crystal; space group; system; method; remark; surface energy [J/m²]
fergusonite YNbO4; C2/c; (010) surface, 16.4 Å film; PBE; doubtful: it includes the strain energy of another functional's geometry; 1.06